{"formula": "Fe₃Al₄", "sg": "I4/mmm", "case": "point defect Os(Fe) (9-fold site), substituted fraction x = 1/15", "xc": "DFT-r2SCAN", "remark": "doubtful: it includes the strain energy of another functional's geometry", "energy of substitution [eV]": -0.3}
{"formula": "Ti₂PtNiCu₂Al₂", "sg": "P4̄m2", "case": "point defect W(Ti), substituted fraction x = 1/8", "xc": "DFT-r2SCAN", "energy of substitution [eV]": 2.1}
{"formula": "RaPo₃", "sg": "P4/mbm", "case": "point defect As(Po) (6-fold site), substituted fraction x = 1/24", "xc": "DFT-HSE06", "remark": "doubtful: it includes the strain energy of another functional's geometry", "energy of substitution [eV]": 1.2}
{"formula": "Ti₁₂AgZn₃", "sg": "P4/mmm", "case": "point defect Li(Zn) (site 1 of 2), substituted fraction x = 1/6", "xc": "DFT-PBEsol", "energy of substitution [eV]": 1.8}